[r²SCAN+U] K2FeF4 (I4/mmm, tetragonal): phonon free energy at 50 K = 36 meV atom⁻¹, phonon free energy at 100 K = 33 meV atom⁻¹, phonon free energy at 200 K = 15 meV atom⁻¹, phonon free energy at 298 K = -13 meV atom⁻¹, phonon free energy at 600 K = -141 meV atom⁻¹, phonon free energy at 1000 K = -370 meV atom⁻¹
[r²SCAN] AgCu2MnS4 (I-42m): phonon free energy at 50 K = 34 meV atom⁻¹, phonon free energy at 100 K = 29 meV atom⁻¹, phonon free energy at 200 K = 9 meV atom⁻¹, phonon free energy at 298 K = -22 meV atom⁻¹, phonon free energy at 600 K = -158 meV atom⁻¹, phonon free energy at 1000 K = -397 meV atom⁻¹